| Crystal | Case | Theory | Remark | Result |
|---|---|---|---|---|
| a-In-Zn-O (cation ratio In:Zn = 1:2) | O atom (bonded to 3 In and 1 Zn; 3.22 Å from the defect) at an O vacancy (charge 0; the missing O was bonded to 3 In and 1 Zn; nearest metals In at 1.2 Å, Zn at 2.1 Å, In at 2.3 Å, In at 3.1 Å and In at 3.2 Å) | LAK on r2SCAN geometries | such values missed their lab check; a learned potential made the glass; the structure isn't a minimum in HSE06; the sign means little, as η is near 1 | oxygen-17 quadrupolar coupling C_Q -1.29 MHz |
| Ir(111), with a quarter layer of O in fcc hollows (2×2) | O atom (in C6H15O3Si; bonded to C and Si, and to Ir of the surface) of reacted Si(OEt)4 (split into C6H15O3Si (on Ir and O) and C2H5O (on Ir)), coverage 0.98 per nm² | RPBE ΔSCF on r2SCAN+rVV10 geometries | its lab check passed, but had no case like this; other products may be lower | O 1s core-level binding energy relative to EF (calibrated against one experimental peak) 531.81 eV |